{"formula": "orthorhombic Al1 W3", "sg": "Cmmm", "xc": "r2SCAN", "DOS at E_F [per eV per atom]": 0.40}
{"formula": "cubic Fe15 Ir1", "sg": "Pm-3m", "xc": "r2SCAN", "d(log moment)/d(log volume)": 0.52, "hydrostatic bulk modulus [GPa]": 191}
{"formula": "trigonal Au2 P4 Sr3 Zn2", "sg": "P-3m1", "xc": "r2SCAN", "average Bader charge of Sr [e]": 1.46, "average Bader charge of Au [e]": -0.65, "average Bader charge of Zn [e]": 0.62, "average Bader charge of P [e]": -1.08}
{"formula": "monoclinic La2 O6 W1", "sg": "P2/c", "xc": "r2SCAN", "theoretical spin-orbit-corrected direct band-gap energy [eV]": 3.62}
{"formula": "NiCrF6", "sg": "R-3", "xc": "HSE06", "theoretical lowest direct bandgap [eV]": 2.62}
{"formula": "Nb2CoRh5", "sg": "Amm2", "xc": "r2SCAN", "resistivity–mean free path product along the worst axis [×10⁻¹⁶ Ω m²]": 23.6}
{"formula": "monoclinic C6H6N2O2", "sg": "P21/c", "xc": "r2SCAN+rVV10 shifted to the HSE06 gap", "theoretical E_onset − E_g [eV]": 0.13, "direct absorption edge (α = 10 μm⁻¹) [eV]": 2.83, "α at 589 nm (direct transitions only) [per μm]": 0.00, "ideal solar conversion efficiency of a 0.5 micron thick PV cell without phonon-assisted absorption [%]": 8.5}
{"formula": "orthorhombic Cu1 Rh1 Zr1", "sg": "Cmcm", "xc": "r2SCAN", "stiffness matrix element C11 [GPa]": 235, "stiffness matrix element C12 [GPa]": 134, "stiffness matrix element C13 [GPa]": 143, "stiffness matrix element C22 [GPa]": 223, "stiffness matrix element C23 [GPa]": 131, "stiffness matrix element C33 [GPa]": 240}